DFT results

With ωB97M-V//ωB97X-D3(BJ), we obtain for the gas-phase dissociation TaCl4(OCH2CF3)⁺ (rearranged) → TaCl4 + OCH2CF3⁺ (rearranged) (remark: not checked against measurements) a dissociation energy at 0 K of 1.78 eV.
Calculations on the gas-phase dissociation Rh(EtCp)⁻ → Rh + EtCp⁻ with ωB97M-V//ωB97X-D3(BJ) (remark: not checked against measurements; a ground state's spin is unsure; an atom's spin-orbit lowering may be too small) yield a dissociation energy at 0 K of 2.08 eV.
Calculations on the gas-phase dissociation SnCl2(OH2)⁻ (in loosely held pieces) → SnCl(OH2)⁻ (as loosely held pieces) + Cl with ωB97M-V//ωB97X-D3(BJ) (remark: not checked against measurements) yield a dissociation energy at 0 K of 4.25 eV.
Calculations on gas-phase elimination of atomic fluorine from CrF4⁺ yielding CrF3⁺ with ωB97M-V//ωB97X-D3(BJ) (remark: not checked against measurements; unsure, as CCSD(T) disagrees) yield a dissociation energy at 0 K of 2.92 eV.
With ωB97M-V//ωB97X-D3(BJ), we obtain for the breakup of the free Si2H5(NiPr2)⁻ ion into separated NiPr2 and Si2H5⁻ fragments (parent molecule: (diisopropylamino)disilane) (remark: not checked against measurements; the ion is at best metastable) a dissociation energy at 0 K of 1.14 eV.
With ωB97M-V//ωB97X-D3(BJ), we obtain for the gas-phase dissociation SiFBr⁺ → SiF + Br⁺ (remark: not checked against measurements) a dissociation energy at 0 K of 5.76 eV.
With ωB97M-V//ωB97X-D3(BJ), we obtain for the gas-phase dissociation HfI4⁻ → HfI3⁻ + I (remark: not checked against measurements; a ground state's spin is unsure; spin-contaminated) a dissociation energy at 0 K of 3.80 eV.
Calculations on gas-phase PH3 elimination from Pt(CO)2(PH3)⁻ yielding Pt(CO)2⁻ with ωB97M-V//ωB97X-D3(BJ) (remark: not checked against measurements) yield a dissociation energy at 0 K of 0.69 eV.
Calculations on the gas-phase dissociation GaH3(NCMe)⁺ → GaH2(NCMe)⁺ + H (NCMe: acetonitrile) with ωB97M-V//ωB97X-D3(BJ) (remark: not checked against measurements) yield a dissociation energy at 0 K of 0.09 eV.
Calculations on the dissociation of gaseous IrHF2⁺ into IrF2 and H⁺ with ωB97M-V//ωB97X-D3(BJ) (remark: not checked against measurements; unsure, as CCSD(T) disagrees) yield a dissociation energy at 0 K of 5.65 eV.
Calculations on the gas-phase dissociation SnF4(CO)⁺ (in loosely held pieces) → SnF4 + CO⁺ with ωB97M-V//ωB97X-D3(BJ) (remark: not checked against measurements; DFT may falsely share the charge between the ion's pieces) yield a dissociation energy at 0 K of 2.09 eV.
Calculations on the gas-phase dissociation CaMe2⁺ → CaMe⁺ + CH3 with ωB97M-V//ωB97X-D3(BJ) (remark: not checked against measurements) yield a dissociation energy at 0 K of 0.54 eV.
Calculations on the gas-phase dissociation InMe2(hfac)⁻ → InMe2⁻ + hfac (hfac: hexafluoroacetylacetonato) with ωB97M-V//ωB97X-D3(BJ) (remark: not checked against measurements) yield a dissociation energy at 0 K of 4.94 eV.
Calculations on the gas-phase dissociation YCl2Br⁻ → YClBr + Cl⁻ with ωB97M-V//ωB97X-D3(BJ) (remark: not checked against measurements) yield a dissociation energy at 0 K of 3.27 eV.
Calculations on gas-phase elimination of atomic chlorine from SiF2Cl⁺ yielding SiF2⁺ with ωB97M-V//ωB97X-D3(BJ) (remark: not checked against measurements) yield a dissociation energy at 0 K of 4.81 eV.
Calculations on the breakup of the free negative ion Hf(SiCl3)Cl3⁻ into Hf(SiCl3)Cl2 and Cl⁻ fragments with ωB97M-V//ωB97X-D3(BJ) (remark: not checked against measurements) yield a dissociation energy at 0 K of 3.87 eV.